First-principles data

Crystal	Symmetry	Case	Functional	Remark	Result
monoclinic Ca3SnPb2Se6	C2/m, no. 12	-	rev-vdW-DF2	-	formation energy -1.31 eV per atom
rhombohedral ordered In0.75Al0.25As	R3m, no. 160	-	HISS	-	computed E_g 1.27 eV
Cs2SrPb2Se4	C2/m	-1.5% biaxial strain in the (001) plane, other dimensions held	DFT (PBEsol)	-	computed E_g (direct) 1.084 eV
orthorhombic Ti2NbAl5	Pmmm, no. 47	-	MS-B86bl	-	volume per atom 16.2 Å^3/atom
rhombohedral MgLu2HfO6	R-3, no. 148	-	DFT (PBEsol)	-	isotropic shear modulus μ (Hill approximation) 70.08 GPa; Hill-averaged Young's modulus 174.5 GPa; single-crystal elastic constant C11 325.5 GPa; single-crystal elastic constant C12 118.3 GPa; single-crystal elastic constant C13 39.61 GPa; single-crystal elastic constant C33 125.6 GPa
monoclinic K2SnHfSe4	P2/m, no. 10	-	r2SCAN meta-GGA	doubtful: the gap is so narrow that the bands may be inverted	directionally averaged hole effective mass (harmonic mean) 0.291 m0
La2AlSi2	Immm	-	DFT-LDA	-	incompressibility 79 GPa
rhombohedral In7P3As3Sb	R3m, no. 160	-	PET-MAD-S 1.6 (machine-learned potential)	without LO-TO splitting	highest-frequency Γ mode without LO–TO splitting 324 1/cm